Calculated properties

| Formula | Space group | Method | VB1–VB2 splitting [eV] |
|---|---|---|---|
| C4N4S3 | Pbcn, #60 | r2SCAN+rVV10 | 0.00 |
| Ag2NaCs3P2 | Pm, #6 | r2SCAN+rVV10 | 0.17 |